First-principles data

orthorhombic LuGaO3 / HISS / calculated minimum direct energy gap 6.786 eV
triclinic cadmium diphosphate (P-1), neutral P vacancy defect (v(P)) (site 2 of 2), 44-atom cell, from the pure elements / PBEsol (remark: doubtful: the cell isn't fully relaxed) / E_f 11.31 eV
(0 0 1)-oriented monoclinic Sn2GeSi2 surface (C2/m), 11.5 Å film, hydrogen-capped / HSEsol / calculated minimum direct energy gap 0.937 eV
tetragonal Sr2HfZrO6 (P4/m) / DD-r²SCANH / strong-absorption edge at α = 10 × 10⁴ cm⁻¹ 6.734 eV / 589 nm reflectivity 10.86 % / n(589 nm) 1.983 / k at 589 nm 0.000 / n(193 nm) 2.502 / k at 193 nm 0.043